orthorhombic Ag$_2$MgHfO$_4$ (Pbcn) | r2SCAN meta-GGA | magnetization M: 0.0 μB per atom
Ca5GeP2 (C2) | r2SCAN meta-GGA | magnetization M: 0.0 μB per atom
monoclinic Sc$_4$Ni$_2$Tl$_5$ (P2/m) | PBEsol+DMFT at 600 K with a fixed double counting | spectral weight on magnetic ions normalised to the total at the poorer edge of the DMFT energy gap, assigned 0 if there is no gap or a broad band sets it: 0.00 %
bixbyite-type titanium sesquioxide | HSE06 hybrid DFT | theoretical band gap E$_g$: 1.6 eV [experiment: Ti2O3 (corundum, R-3c): band gap = 0.1 eV (approximate, low-temperature insulating phase)]
tetragonal HfWO$_4$ (P-42$_1$m) | r2SCAN meta-GGA | mean atomic volume: 12 A^3/atom
cubic disodium tungstate (Fd-3m) | r2SCANh | theoretical band gap E$_g$: 6.7 eV
monoclinic Hf$_2$Si$_3$Bi$_2$ (Pm) | r2SCAN+rVV10 | crystal density: 9.54 g cm⁻³ | decomposition energy ΔE$_d$ (compound minus competing phases): 80 meV atom⁻¹ | atomisation energy per atom: 5.13 eV per atom | total DOS at the Fermi energy: 0.33 per eV per atom
orthorhombic Nb$_3$Mn$_2$FeSi$_3$ (Amm2) | r2SCAN+rVV10 (remark: the magnetic order is undecided) | magnetization M: 0.3 μB per atom